First-principles data

compound  system  functional  remark  thermodynamically stable charge state with EF at the valence band maximum of amorphous InGa3Zn2O8 [e]  q(EF = E_CBM), a-InGa3Zn2O8 [e]
O-vacancy defect with NH added, near the a-HfO2/a-InGa3Zn2O8 heterointerface  0.7 Å into the amorphous InGa3Zn2O8 from interface 1  hybrid DFT (HSE06)  one site in one model; shallow levels aren't counted; the passivant doesn't stay bonded at the defect; includes a wider rearrangement of the stack  4  0.00
oxygen vacancy (V_O) close to the interface between amorphous Al2O3 and amorphous InGa3Zn2O8  2.4 Å into the amorphous InGa3Zn2O8 from interface 1, at a site bonded to 2 Ga + 2 Zn  HISS  one site in one model; shallow levels aren't counted; includes a wider rearrangement of the stack; a lower structure may be missing  2  0.00